[ωB97M-V//ωB97X-D3(BJ)] gas-phase dissociation ZnCl2(NHMe2)⁺ (in loosely held pieces) → ZnCl2⁺ + HNMe2 (remark: not checked against measurements): dissociation energy at 0 K = 3.90 eV
[a collision-limit estimate on PBE0-D3(BJ)] the gas-phase reaction SbH2(SiMe3) → SbH2 + SiMe3 (remark: not checked against measurements): log10 of an upper bound on the high-pressure rate constant in s⁻¹ (200 °C) = -9.8, log10 of an upper bound on the high-pressure rate constant in s⁻¹ (300 °C) = -5.0, log10 of an upper bound on the high-pressure rate constant in s⁻¹ (400 °C) = -1.6
[RPBE] indium phosphide [F4̄3m], ordered Ga-for-In substitution (1 per 4 In sites), neutral In₃GaP₄ supercell, space group P4̄3m, uniaxial tension along [111], all other stress components relaxed: true tensile stress (at 1% tensile strain) = 1.04 GPa, true tensile stress (at 2.5% tensile strain) = 2.56 GPa, true tensile stress (at 5% tensile strain) = 4.90 GPa, true tensile stress (at 7.5% tensile strain) = 6.92 GPa, true tensile stress (at 10% tensile strain) = 8.48 GPa, true tensile stress (at 12.5% tensile strain) = 9.18 GPa
[rev-vdW-DF2//r2SCAN+rVV10] fluorinated beta-Ga₂O₃(010), 11.6 F/nm², ligand transfer F* + SiHCl(CH3)2 → Cl* + SiHF(CH3)2, which hands Cl to a top Ga atom (originally bonded to 3 F and 2 O), 1.37 nm^2 surface supercell (remark: r2SCAN+rVV10 missed its lab check on barriers; the surface is metastable, as it has a lower form): activation barrier (from the adsorbed state) = 0.61 eV, transition-state energy (relative to the separated reactants) = -0.28 eV, reverse barrier (from the adsorbed products) = 0.08 eV